DFT results

CuAuSb2 (space group Amm2)
functional: r²SCAN
reflectivity at 450 nm: 52 %
reflectivity at 550 nm: 60 %
reflectivity at 633 nm: 60 %
reflectivity at 650 nm: 60 %

Cu4Au3Al (space group P4/mmm)
functional: r²SCAN
reflectivity at 450 nm: 61 %
reflectivity at 550 nm: 72 %
reflectivity at 633 nm: 78 %
reflectivity at 650 nm: 79 %

InTa₄GeC₂ (space group P-6m2)
functional: r²SCAN
reflectivity at 450 nm: 46 %
reflectivity at 550 nm: 47 %
reflectivity at 633 nm: 48 %
reflectivity at 650 nm: 49 %

AgNi₄Y (space group F-43m)
functional: r²SCAN
reflectivity at 450 nm: 51 %
reflectivity at 550 nm: 64 %
reflectivity at 633 nm: 66 %
reflectivity at 650 nm: 66 %

U2SbN2 (space group I4/mmm)
functional: r²SCAN
reflectivity at 450 nm: 43 %
reflectivity at 550 nm: 44 %
reflectivity at 633 nm: 42 %
reflectivity at 650 nm: 42 %

InPd₂Y₂ (space group Immm)
functional: r²SCAN
reflectivity at 450 nm: 38 %
reflectivity at 550 nm: 50 %
reflectivity at 633 nm: 58 %
reflectivity at 650 nm: 59 %

SnGaS₂ (space group I4/mcm)
functional: r²SCAN
reflectivity at 450 nm: 23 %
reflectivity at 550 nm: 31 %
reflectivity at 633 nm: 34 %
reflectivity at 650 nm: 34 %

Mn2Co2NiPtGa2 (space group P-4m2)
functional: r²SCAN
reflectivity at 450 nm: 45 %
reflectivity at 550 nm: 50 %
reflectivity at 633 nm: 48 %
reflectivity at 650 nm: 46 %

Mg4NiAg (space group P4/mmm)
functional: r²SCAN
reflectivity at 450 nm: 73 %
reflectivity at 550 nm: 69 %
reflectivity at 633 nm: 65 %
reflectivity at 650 nm: 63 %

PdMoTiZr (space group F-43m)
functional: r²SCAN
reflectivity at 450 nm: 62 %
reflectivity at 550 nm: 53 %
reflectivity at 633 nm: 61 %
reflectivity at 650 nm: 62 %

ZnPd₂Zr (space group Pmmn)
functional: r²SCAN
reflectivity at 450 nm: 49 %
reflectivity at 550 nm: 51 %
reflectivity at 633 nm: 52 %
reflectivity at 650 nm: 52 %

Ni₉ZrLa₂ (space group R-3m)
functional: r²SCAN
reflectivity at 450 nm: 55 %
reflectivity at 550 nm: 59 %
reflectivity at 633 nm: 62 %
reflectivity at 650 nm: 61 %